{"formula": "D03 vanadium-gallium", "xc": "r2SCAN", "Pugh's ratio B/G": 2.10, "v_l [km s⁻¹]": 6.12, "transverse speed of sound [km s⁻¹]": 3.30, "average elastic wave velocity v_m [km s⁻¹]": 3.69, "θ_D [K]": 456, "κ_min [W/mK]": 1.2, "experimental value": "V3Ga (A15, Pm-3n): Debye temperature 310 K (calorimetric)"}
{"formula": "orthorhombic BaSrAu3", "sg": "Cmcm, #63", "xc": "r2SCAN", "remark": "metallic, and in good metals electrons carry most of the heat", "Pugh's ratio B/G": 2.56, "v_l [km s⁻¹]": 2.77, "transverse speed of sound [km s⁻¹]": 1.40, "average elastic wave velocity v_m [km s⁻¹]": 1.57, "θ_D [K]": 152, "κ_min [W/mK]": 0.33}
{"formula": "orthorhombic SrTm2O4", "sg": "Pnma, #62", "xc": "r2SCAN", "Pugh's ratio B/G": 1.75, "v_l [km s⁻¹]": 5.36, "transverse speed of sound [km s⁻¹]": 3.05, "average elastic wave velocity v_m [km s⁻¹]": 3.39, "θ_D [K]": 419, "κ_min [W/mK]": 1.1}
{"formula": "tetragonal Ti6CoRh", "sg": "I4/mmm, #139", "xc": "r2SCAN", "remark": "metallic, and in good metals electrons carry most of the heat", "Pugh's ratio B/G": 2.02, "v_l [km s⁻¹]": 6.20, "transverse speed of sound [km s⁻¹]": 3.38, "average elastic wave velocity v_m [km s⁻¹]": 3.77, "θ_D [K]": 450, "κ_min [W/mK]": 1.2}